Simulation summary

monoclinic Sc2GeSiO7 in Cm / PBEsol / atomic volume: 12.0 Å³ per atom
monoclinic Ga3AlN4 in Cm, +1.2% strain applied along the [001] axis / PET-OMAD-S (machine-learned potential) / atomic volume: 11.2 Å³ per atom